At the rev-vdW-DF2 level, acetylacetone (enol) adsorbed on bare cubic TaN(100), distorted (intact molecule, surface coverage 0.65 nm^-2) (remark: the thin slab distorts; the surface is metastable, as it has a lower form; at best metastable, as a reacted form is lower in r2SCAN+rVV10) shows a minimum O-Ta distance between adsorbate O and surface Ta of 2.10 angstrom.